Relaxed structures from a DFT study of these cases, among others:
- a bilayer of ZrSSe (Se-Zr-S from the bottom) on HfSe2 in AbC AbC stacking; sites lettered from the bottom, anions in capitals, strained to a common lattice
- a bilayer of ZrSSe (Se-Zr-S from the bottom) on HfSe2 in AbC BcA stacking; sites lettered from the bottom, anions in capitals, strained to a common lattice
- a bilayer of ZrSSe (Se-Zr-S from the bottom) on HfSe2 midway between AbC AbC and AbC BcA stacking; sites lettered from the bottom, anions in capitals, strained to a common lattice
- a bilayer of ZrSSe (Se-Zr-S from the bottom) on HfSe2 in AbC CaB stacking; sites lettered from the bottom, anions in capitals, strained to a common lattice
- a bilayer of ZrSSe (Se-Zr-S from the bottom) on HfSe2 sliding from AbC AbC to AbC BcA stacking; sites lettered from the bottom, anions in capitals, strained to a common lattice
- a bilayer of ZrSSe (Se-Zr-S from the bottom) on HfSe2 with its upper layer shifted 1/6 of the cell's long diagonal from AbC CaB stacking; sites lettered from the bottom, anions in capitals, strained to a common lattice
- a bilayer of ZrSSe (Se-Zr-S from the bottom) on HfSe2 with its upper layer shifted 5/12 of the cell's long diagonal from AbC CaB stacking; sites lettered from the bottom, anions in capitals, strained to a common lattice
- a bilayer of ZrSSe (Se-Zr-S from the bottom) on HfSe2 with its upper layer shifted 7/12 of the cell's long diagonal from AbC CaB stacking; sites lettered from the bottom, anions in capitals, strained to a common lattice

They can include metastable forms, forms that only their symmetry keeps from distorting, and reference structures, such as a clean host or a free molecule. Many lattices were held, and may come from another functional.

A free-standing sheet (1 Hf, 1 S, 3 Se and 1 Zr atoms), relaxed in r2SCAN+rVV10:
6
Lattice="3.2396 -1.8704 0 3.2396 1.8704 0 0 0 24" pbc="T T F"
Se 0 0 7.075
Hf 2.16 0 8.638
Se 4.319 0 10.199
Se 4.319 0 13.924
Zr 0 0 15.54
S 2.16 0 16.925

A free-standing sheet (1 Hf, 1 S, 3 Se and 1 Zr atoms), relaxed in r2SCAN+rVV10 with the layers' lateral shift held:
6
Lattice="3.2396 -1.8704 0 3.2396 1.8704 0 0 0 24" pbc="T T F"
Se 0.001 0 7.204
Hf 2.163 0 8.766
Se 4.315 0 10.328
Se 5.404 0 13.795
Zr 1.076 0 15.411
S 3.239 0 16.796

A free-standing sheet (1 Hf, 1 S, 3 Se and 1 Zr atoms), relaxed in r2SCAN+rVV10:
6
Lattice="3.2396 -1.8704 0 3.2396 1.8704 0 0 0 24" pbc="T T F"
Se 0 0 7.385
Hf 2.16 0 8.948
Se 4.319 0 10.511
Se 0 0 13.612
Zr 2.16 0 15.23
S 4.319 0 16.614

A free-standing sheet (1 Hf, 1 S, 3 Se and 1 Zr atoms), relaxed in r2SCAN+rVV10 with the layers' lateral shift held:
6
Lattice="3.2396 -1.8704 0 3.2396 1.8704 0 0 0 24" pbc="T T F"
Se 6.478 0 7.349
Hf 2.159 0 8.912
Se 4.322 0 10.474
Se 0.537 0 13.649
Zr 2.701 0 15.266
S 4.86 0 16.651

A free-standing sheet (1 Hf, 1 S, 3 Se and 1 Zr atoms), relaxed in r2SCAN+rVV10 with the layers' lateral shift held:
6
Lattice="3.2396 -1.8704 0 3.2396 1.8704 0 0 0 24" pbc="T T F"
Se 6.478 0 7.302
Hf 2.16 0 8.865
Se 4.32 0 10.427
Se 1.079 0 13.696
Zr 3.24 0 15.313
S 5.4 0 16.698

A free-standing sheet (1 Hf, 1 S, 3 Se and 1 Zr atoms), relaxed in r2SCAN+rVV10 with the layers' lateral shift held:
6
Lattice="3.2396 -1.8704 0 3.2396 1.8704 0 0 0 24" pbc="T T F"
Se 0 0 7.295
Hf 2.16 0 8.857
Se 4.319 0 10.42
Se 1.621 0 13.703
Zr 3.779 0 15.321
S 5.939 0 16.705

A free-standing sheet (1 Hf, 1 S, 3 Se and 1 Zr atoms), relaxed in r2SCAN+rVV10:
6
Lattice="3.2396 -1.8704 0 3.2396 1.8704 0 0 0 24" pbc="T T F"
Se 0 0 7.307
Hf 2.16 0 8.869
Se 4.319 0 10.432
Se 2.16 0 13.691
Zr 4.319 0 15.309
S 0 0 16.693

A free-standing sheet (1 Hf, 1 S, 3 Se and 1 Zr atoms), relaxed in r2SCAN+rVV10 with the layers' lateral shift held:
6
Lattice="3.2396 -1.8704 0 3.2396 1.8704 0 0 0 24" pbc="T T F"
Se -0.001 0 7.188
Hf 2.157 0 8.75
Se 4.323 0 10.311
Se 3.236 0 13.811
Zr 5.403 0 15.428
S 1.08 0 16.812

A free-standing sheet (1 S, 1 Se and 1 Zr atoms), relaxed in rev-vdW-DF2:
3
Lattice="3.2246 -1.8617 0 3.2246 1.8617 0 0 0 18" pbc="T T F"
S 0 0 7.483
Zr 2.15 0 8.876
Se 4.299 0 10.517

A free-standing sheet (1 Hf, 1 S, 3 Se and 1 Zr atoms), relaxed in rev-vdW-DF2:
6
Lattice="3.2246 -1.8617 0 3.2246 1.8617 0 0 0 24" pbc="T T F"
Se 0 0 7.09
Hf 2.15 0 8.677
Se 4.299 0 10.263
Se 4.299 0 13.876
Zr 0 0 15.515
S 2.15 0 16.91

A free-standing sheet (1 Hf, 1 S, 3 Se and 1 Zr atoms), relaxed in rev-vdW-DF2 with the layers' lateral shift held:
6
Lattice="3.2246 -1.8617 0 3.2246 1.8617 0 0 0 24" pbc="T T F"
Se 0.001 0 7.212
Hf 2.153 0 8.8
Se 4.295 0 10.387
Se 5.38 0 13.752
Zr 1.07 0 15.393
S 3.224 0 16.788

A free-standing sheet (1 Hf, 1 S, 3 Se and 1 Zr atoms), relaxed in rev-vdW-DF2:
6
Lattice="3.2246 -1.8617 0 3.2246 1.8617 0 0 0 24" pbc="T T F"
Se 0 0 7.398
Hf 2.15 0 8.986
Se 4.299 0 10.574
Se 0 0 13.565
Zr 2.15 0 15.207
S 4.299 0 16.602

A free-standing sheet (1 Hf, 1 S, 3 Se and 1 Zr atoms), relaxed in rev-vdW-DF2 with the layers' lateral shift held:
6
Lattice="3.2246 -1.8617 0 3.2246 1.8617 0 0 0 24" pbc="T T F"
Se 6.447 0 7.359
Hf 2.149 0 8.946
Se 4.302 0 10.534
Se 0.535 0 13.605
Zr 2.689 0 15.247
S 4.838 0 16.641

A free-standing sheet (1 Hf, 1 S, 3 Se and 1 Zr atoms), relaxed in rev-vdW-DF2 with the layers' lateral shift held:
6
Lattice="3.2246 -1.8617 0 3.2246 1.8617 0 0 0 24" pbc="T T F"
Se 6.448 0 7.305
Hf 2.15 0 8.892
Se 4.3 0 10.48
Se 1.074 0 13.659
Zr 3.225 0 15.301
S 5.375 0 16.695

A free-standing sheet (1 Hf, 1 S, 3 Se and 1 Zr atoms), relaxed in rev-vdW-DF2 with the layers' lateral shift held:
6
Lattice="3.2246 -1.8617 0 3.2246 1.8617 0 0 0 24" pbc="T T F"
Se 0 0 7.294
Hf 2.151 0 8.881
Se 4.299 0 10.47
Se 1.613 0 13.669
Zr 3.761 0 15.312
S 5.912 0 16.706

A free-standing sheet (1 Hf, 1 S, 3 Se and 1 Zr atoms), relaxed in rev-vdW-DF2:
6
Lattice="3.2246 -1.8617 0 3.2246 1.8617 0 0 0 24" pbc="T T F"
Se 0 0 7.304
Hf 2.15 0 8.891
Se 4.299 0 10.48
Se 2.15 0 13.659
Zr 4.299 0 15.302
S 0 0 16.696

A free-standing sheet (1 Hf, 1 S, 3 Se and 1 Zr atoms), relaxed in rev-vdW-DF2 with the layers' lateral shift held:
6
Lattice="3.2246 -1.8617 0 3.2246 1.8617 0 0 0 24" pbc="T T F"
Se 0 0 7.195
Hf 2.146 0 8.782
Se 4.303 0 10.369
Se 3.22 0 13.77
Zr 5.378 0 15.411
S 1.075 0 16.805

A free-standing sheet (1 S, 1 Se and 1 Zr atoms), relaxed in optB86b-vdW:
3
Lattice="3.2201 -1.8591 0 3.2201 1.8591 0 0 0 18" pbc="T T F"
S 0 0 7.481
Zr 2.147 0 8.877
Se 4.293 0 10.519

A free-standing sheet (1 Hf, 1 S, 3 Se and 1 Zr atoms), relaxed in optB86b-vdW:
6
Lattice="3.2201 -1.8591 0 3.2201 1.8591 0 0 0 24" pbc="T T F"
Se 0 0 7.084
Hf 2.147 0 8.674
Se 4.293 0 10.262
Se 4.293 0 13.877
Zr 0 0 15.518
S 2.147 0 16.916

A free-standing sheet (1 Hf, 1 S, 3 Se and 1 Zr atoms), relaxed in optB86b-vdW with the layers' lateral shift held:
6
Lattice="3.2201 -1.8591 0 3.2201 1.8591 0 0 0 24" pbc="T T F"
Se 0.001 0 7.207
Hf 2.15 0 8.797
Se 4.289 0 10.385
Se 5.372 0 13.754
Zr 1.069 0 15.396
S 3.219 0 16.793

A free-standing sheet (1 Hf, 1 S, 3 Se and 1 Zr atoms), relaxed in optB86b-vdW:
6
Lattice="3.2201 -1.8591 0 3.2201 1.8591 0 0 0 24" pbc="T T F"
Se 0 0 7.391
Hf 2.147 0 8.981
Se 4.293 0 10.571
Se 0 0 13.568
Zr 2.147 0 15.212
S 4.293 0 16.61

A free-standing sheet (1 Hf, 1 S, 3 Se and 1 Zr atoms), relaxed in optB86b-vdW with the layers' lateral shift held:
6
Lattice="3.2201 -1.8591 0 3.2201 1.8591 0 0 0 24" pbc="T T F"
Se 6.439 0 7.351
Hf 2.146 0 8.941
Se 4.296 0 10.53
Se 0.534 0 13.608
Zr 2.685 0 15.251
S 4.831 0 16.649

A free-standing sheet (1 Hf, 1 S, 3 Se and 1 Zr atoms), relaxed in optB86b-vdW with the layers' lateral shift held:
6
Lattice="3.2201 -1.8591 0 3.2201 1.8591 0 0 0 24" pbc="T T F"
Se 6.439 0 7.298
Hf 2.147 0 8.887
Se 4.294 0 10.477
Se 1.072 0 13.661
Zr 3.22 0 15.305
S 5.367 0 16.702

A free-standing sheet (1 Hf, 1 S, 3 Se and 1 Zr atoms), relaxed in optB86b-vdW with the layers' lateral shift held:
6
Lattice="3.2201 -1.8591 0 3.2201 1.8591 0 0 0 24" pbc="T T F"
Se 0 0 7.288
Hf 2.148 0 8.877
Se 4.293 0 10.467
Se 1.611 0 13.671
Zr 3.756 0 15.316
S 5.903 0 16.712

A free-standing sheet (1 Hf, 1 S, 3 Se and 1 Zr atoms), relaxed in optB86b-vdW:
6
Lattice="3.2201 -1.8591 0 3.2201 1.8591 0 0 0 24" pbc="T T F"
Se 0 0 7.298
Hf 2.147 0 8.887
Se 4.293 0 10.477
Se 2.147 0 13.661
Zr 4.293 0 15.306
S 0 0 16.702

A free-standing sheet (1 Hf, 1 S, 3 Se and 1 Zr atoms), relaxed in optB86b-vdW with the layers' lateral shift held:
6
Lattice="3.2201 -1.8591 0 3.2201 1.8591 0 0 0 24" pbc="T T F"
Se 0 0 7.189
Hf 2.143 0 8.778
Se 4.297 0 10.367
Se 3.215 0 13.772
Zr 5.371 0 15.414
S 1.074 0 16.812

A free-standing sheet (1 S, 1 Se and 1 Zr atoms), relaxed in LDA:
3
Lattice="3.1747 -1.8329 0 3.1747 1.8329 0 0 0 18" pbc="T T F"
S 0 0 7.496
Zr 2.116 0 8.879
Se 4.233 0 10.504

A free-standing sheet (1 Hf, 1 S, 3 Se and 1 Zr atoms), relaxed in LDA:
6
Lattice="3.1747 -1.8329 0 3.1747 1.8329 0 0 0 24" pbc="T T F"
Se 0 0 7.181
Hf 2.116 0 8.752
Se 4.233 0 10.322
Se 4.233 0 13.81
Zr 0 0 15.435
S 2.116 0 16.819

A free-standing sheet (1 Hf, 1 S, 3 Se and 1 Zr atoms), relaxed in LDA with the layers' lateral shift held:
6
Lattice="3.1747 -1.8329 0 3.1747 1.8329 0 0 0 24" pbc="T T F"
Se 0.001 0 7.307
Hf 2.119 0 8.878
Se 4.23 0 10.449
Se 5.294 0 13.683
Zr 1.055 0 15.309
S 3.175 0 16.693

A free-standing sheet (1 Hf, 1 S, 3 Se and 1 Zr atoms), relaxed in LDA:
6
Lattice="3.1747 -1.8329 0 3.1747 1.8329 0 0 0 24" pbc="T T F"
Se 0 0 7.508
Hf 2.116 0 9.079
Se 4.233 0 10.654
Se 0 0 13.478
Zr 2.116 0 15.108
S 4.233 0 16.492

A free-standing sheet (1 Hf, 1 S, 3 Se and 1 Zr atoms), relaxed in LDA with the layers' lateral shift held:
6
Lattice="3.1747 -1.8329 0 3.1747 1.8329 0 0 0 24" pbc="T T F"
Se 6.347 0 7.465
Hf 2.116 0 9.036
Se 4.235 0 10.61
Se 0.527 0 13.522
Zr 2.647 0 15.151
S 4.763 0 16.535

A free-standing sheet (1 Hf, 1 S, 3 Se and 1 Zr atoms), relaxed in LDA with the layers' lateral shift held:
6
Lattice="3.1747 -1.8329 0 3.1747 1.8329 0 0 0 24" pbc="T T F"
Se 6.348 0 7.403
Hf 2.117 0 8.973
Se 4.234 0 10.547
Se 1.057 0 13.585
Zr 3.175 0 15.214
S 5.292 0 16.597

A free-standing sheet (1 Hf, 1 S, 3 Se and 1 Zr atoms), relaxed in LDA with the layers' lateral shift held:
6
Lattice="3.1747 -1.8329 0 3.1747 1.8329 0 0 0 24" pbc="T T F"
Se -0.001 0 7.384
Hf 2.117 0 8.954
Se 4.233 0 10.528
Se 1.587 0 13.604
Zr 3.703 0 15.233
S 5.821 0 16.616

A free-standing sheet (1 Hf, 1 S, 3 Se and 1 Zr atoms), relaxed in LDA:
6
Lattice="3.1747 -1.8329 0 3.1747 1.8329 0 0 0 24" pbc="T T F"
Se 0 0 7.392
Hf 2.116 0 8.961
Se 4.233 0 10.535
Se 2.116 0 13.596
Zr 4.233 0 15.226
S 0 0 16.608

A free-standing sheet (1 Hf, 1 S, 3 Se and 1 Zr atoms), relaxed in LDA with the layers' lateral shift held:
6
Lattice="3.1747 -1.8329 0 3.1747 1.8329 0 0 0 24" pbc="T T F"
Se 0 0 7.281
Hf 2.114 0 8.852
Se 4.235 0 10.423
Se 3.172 0 13.709
Zr 5.294 0 15.335
S 1.058 0 16.719

A free-standing sheet (1 Hf, 1 S, 3 Se and 1 Zr atoms), relaxed in r2SCAN+rVV10 with the layers' lateral shift held:
6
Lattice="3.2396 -1.8704 0 3.2396 1.8704 0 0 0 24" pbc="T T F"
Se 3.239 1.868 7.261
Hf 2.16 -0.002 8.823
Se 4.32 0.004 10.385
Se 1.079 0.464 13.738
Zr 3.24 0.47 15.355
S 5.399 0.469 16.74
